{"compound": "Ta2NbW5Os", "space_group": "C2/m, #12", "method": "r2SCAN meta-GGA", "density [g/cm³]": 17.69, "energy above competing phases [meV/atom]": 26, "cohesive energy [eV/atom]": 7.97, "states at Fermi level [per eV per atom]": 0.40}
{"compound": "Re4CN", "space_group": "P-6m2, #187", "system": "rich: N", "method": "r2SCAN meta-GGA", "surface energy of the lowest termination of the easiest face at the N-rich limit [J/m²]": 1.46}
{"compound": "Rb2Hf3Te7", "space_group": "P63/m, #176", "system": "ion: Cu, by: interstitial, directions: 1", "method": "a search for hops corrected in HSE06 (with a learned potential, which alone relaxed some or all structures)", "remark": "here with no correction for the supercell's size", "migration barrier for interstitial Cu along the easiest path, by HSE06 [eV]": 1.60}
{"compound": "CuZnTi4N3", "space_group": "P3m1, #156", "method": "r2SCAN meta-GGA", "density [g/cm³]": 5.89, "cohesive energy [eV/atom]": 5.61, "states at Fermi level [per eV per atom]": 0.296}
{"compound": "ScTe2", "space_group": "P-3m1, #164", "method": "rev-vdW-DF2", "volume [Å³ per atom]": 29.5}
{"compound": "Co6NbTe3", "space_group": "P63/m, #176", "method": "r2SCAN meta-GGA", "shear modulus [GPa]": 35, "Young's modulus [GPa]": 90}
{"compound": "Sr3Ga2As2S2", "space_group": "R-3m, #166", "method": "r2SCAN meta-GGA", "net magnetic moment [μB per atom]": 0.00}
{"compound": "HfGe4O10", "space_group": "Pnnm", "method": "r2SCAN meta-GGA", "formation energy [eV per atom]": -2.18}
{"compound": "double perovskite Ba2ZnUO6", "system": "(110) face", "method": "r2SCAN meta-GGA", "surface energy [J/m²]": 0.83}
{"compound": "RhAuSn2", "space_group": "Pmma, #51", "method": "r2SCAN meta-GGA", "net magnetic moment [μB per atom]": 0.00}
{"compound": "Ag2GeBr4", "space_group": "Cm, #8", "method": "HSE06 hybrid DFT", "calculated band gap [eV]": 2.08}
{"compound": "LaAgTe2", "space_group": "R-3m", "method": "r2SCAN+rVV10", "volume [Å³ per atom]": 31.2}
{"compound": "rutile SnO2", "space_group": "P42/mnm, #136", "method": "G0W0 with spin-orbit coupling", "calculated band gap [eV]": 3.41, "measured": "band gap = 3.7 eV (rutile, 0 K)"}
{"compound": "CuTe2", "space_group": "R-3m, #166", "method": "r2SCAN+D4", "density [g/cm³]": 6.93, "energy above competing phases [meV/atom]": 98, "states at Fermi level [per eV per atom]": 0.11}
{"compound": "NbBe3", "space_group": "P63/mmc, #194", "method": "r2SCAN meta-GGA", "volume [Å³ per atom]": 10.6}
{"compound": "Ta19Pt3Zn8", "space_group": "Cm, #8", "system": "(20-1) face", "method": "r2SCAN meta-GGA", "surface energy [J/m²]": 2.40}